bare Mo(110), reaction AlEt3 → AlEt2* + Et* (AlEt3 = triethylaluminium) at a full inhibitor layer of (dimethylamino)trimethylsilane (bound by SiMe3(NMe2) → SiC5H14N* + ½ H2; 2.0 per nm²), 1.54 nm² cell, gas at 10 Pa by transition-state theory on optB88-vdW//r2SCAN+rVV10 (remark: not checked against measurements; the inhibitors move aside, over an unknown barrier; with estimated vibrations) => log10(r_net / s⁻¹) per site at 150 °C, competing reactions neglected 4.4, log10(r_net / s⁻¹) per site at 250 °C, competing reactions neglected 1.6, log10(r_net / s⁻¹) per site at 350 °C, competing reactions neglected -1.1